DFT results

## rhombohedral GaTi₆N (space group #148)
MACE-MPA-0 (machine-learned potential) results
formation energy: -0.61 eV atom⁻¹

## cubic LiNaSeO₄ (space group #216)
HSE results
formation energy: -1.31 eV atom⁻¹

## La2Ta3NbRu6 (space group I4mm)
BEEF-vdW results
formation energy: -0.32 eV atom⁻¹

## NaScTe2 (space group P-3m1)
PET-OMAD-S (machine-learned potential) results
formation energy: -1.18 eV atom⁻¹

## rhombohedral SnMgTe₂ (space group #166)
rSCAN results
formation energy: -0.58 eV atom⁻¹

## monoclinic HfAl₂O₅ (space group #15)
SevenNet-0 (machine-learned potential) results
formation energy: -3.16 eV atom⁻¹

## orthorhombic indium vanadate
r2SCAN+D3(BJ)-ATM results
formation energy: -2.29 eV atom⁻¹

## orthorhombic CdAuAgMgCa (space group #20)
MS1 results
formation energy: -0.46 eV atom⁻¹

## tetragonal ordered NbMo₂.₅W₀.₅ (space group #139)
RPA@r2SCAN results
formation energy: -0.09 eV atom⁻¹

## Nb2Mo4IrGa (space group Pm)
r²SCAN results
formation energy: -0.21 eV atom⁻¹

## trigonal In₂SrH₂ (space group #164)
HSE results
formation energy: -0.32 eV atom⁻¹

## orthorhombic BSe (boron monoselenide) (space group #42)
LDA results
remark: doubtful: it includes the strain energy of another functional's geometry
formation energy: -0.13 eV atom⁻¹